DFT results

formula, symmetry, theory, absorption cross section per unit volume of a small sphere in water from 400 to 700 nm [μm²/μm³], absorption cross section per unit volume of a small sphere in water from 700 to 1350 nm [μm²/μm³]
Sc3Pd2In3, P-62m, DFT (r2SCAN), 19, 4.7
Zr2Cu2Ag, P4/mbm, DFT (r2SCAN), 16, 6.4
Ba2HfTaS6, R-3m, DFT (r2SCAN), 9.8, 4.8
HfNbB2, Amm2, DFT (r2SCAN), 14, 4.6
Mg2PdIn, P6_3/mmc, DFT (r2SCAN), 17, 5.8
LaAgZn11, C2/m, DFT (r2SCAN), 11, 3.3
LaNi2Cu10, Fmmm, DFT (r2SCAN), 18, 4.3
K3Hg11, Immm, DFT (r2SCAN), 17, 8.5